Computed values

Q: What does r2SCAN meta-GGA give for Sc<sub>2</sub>NiIr<sub>5</sub>B [I4mm]?
A: The largest atomic moment is 0.59 μB, the magnetisation is 0.08 T, the size of the spin polarisation at Fermi level is 6 % and the lead of parallel spins over the best other order is 29 meV per magnetic atom.